DFT results

With r2SCAN, we obtain for CsRbSr2As2 (space group P4mm) a calculated lowest direct bandgap of 1.466 eV.
With HSE06, we obtain for Sc2Rb2F4Br3Cl (space group I4mm, no. 107) (-4.5% (001) biaxial strain, out-of-plane dimension fixed) a calculated lowest direct bandgap of 5.254 eV.
With AM05, we obtain for Lu2BaO4 (space group Fd-3m, no. 227) a calculated lowest direct bandgap of 3.257 eV.
Calculations on SnAg2MgSe4 (space group I-42m, no. 121) with HSEsol yield a calculated lowest direct bandgap of 0.987 eV, a direction-averaged hole mass m_h (harmonic mean) of 0.290 m₀, a G_VRH of 14.33 GPa, a Hill-averaged Young's modulus of 39.41 GPa, an elastic modulus C11 of 62.39 GPa and an elastic modulus C12 of 47.97 GPa.
With LDA+SOC, we obtain for Na2Be2PAs (space group P-6m2) a calculated lowest direct bandgap of 1.239 eV.
With DD-PBE0, we obtain for ICl (space group P21/c, no. 14) a calculated lowest direct bandgap of 2.676 eV.
Calculations on TlKRb2Br4 (space group P2/m, no. 10) with HSE06 yield a calculated lowest direct bandgap of 4.694 eV.
With B1WC, we obtain for TcBa2H7 (space group Cm, no. 8) (shear strain of +6.75% between the [001] and [010] directions) a calculated lowest direct bandgap of 2.890 eV, a strain energy of 1.711 meV per atom and a τ_shear of 0.571 GPa.